Computed values

AM05 gives a neutral Rh-on-Sn antisite in LaRhNiSnSb (P4/nmm) (30-atom cell) a density of states within about 0.4 eV of the Fermi level of 0.730 states/eV per atom. PET-OMAD-S (machine-learned potential) gives the point defect V_Al⁰ (site 5 of 5) in Al₅As₄N (Cm) (50-atom cell, chemical potentials of the pure elements) a formation energy of 2.20 eV. HSE predicts that the Cr₂N₂TiW(110) surface (P4mm) (d_slab = 4.1 Å) has a work function of 3.97 eV. r²SCAN predicts that the (11-20) surface of Mn4AlSnC2 (P-6m2) (4.4 Å film) (remark: not the ground state) has a magnetic moment of 1.44 μB per atom. r²SCAN predicts that the point defect V_O⁰ (site 2 of 6) in BaLaNbO₆Zn (P1) (40-atom cell, chemical potentials of the pure elements) has a formation energy of 5.57 eV. PET-MAD-S 1.6+D3(BJ) (machine-learned potential) predicts that LuCl2Br (C2/m) has a formation energy of -2.52 eV per atom. MACE-MPA-0 (machine-learned potential) gives IrNiScY (F-43m) a longitudinal speed of sound in a polycrystal of 4.378 km/s, a transverse speed of sound in a polycrystal of 2.110 km/s and an elastic Debye temperature of 267.8 K. HSE gives the (11-20) surface of GaBP2 (P3m1) (3.5 Å film) a mean distance to the nearest neighbour of 2.014 Å, a distance between the film's outermost nuclei of 2.645 Å and a shortest distance between two atoms of 1.847 Å.